We ran DFT-PBEsol on NaSbSeTe in #160 (remark: doubtful) and found that its ⟨ε_∞⟩ is 14.38 and its long-wavelength refractive index n_∞ averaged over polarisation directions is 3.792.
When NaSr2O6Cl in Fm-3m is calculated with DFT-PBEsol (remark: doubtful), the ⟨ε_∞⟩ is 3.693.
When MgZn2O3 in P3m1 is calculated with DFT-r2SCAN, the ⟨ε_∞⟩ is 3.752 and the long-wavelength refractive index n_∞ averaged over polarisation directions is 1.937.
We ran DFT-PBE on AlAgRbKF6 in #216 and found that its ⟨ε_∞⟩ is 2.272, its long-wavelength refractive index n_∞ averaged over polarisation directions is 1.507 and its linear birefringence (e-ray index minus o-ray index) is 0.000.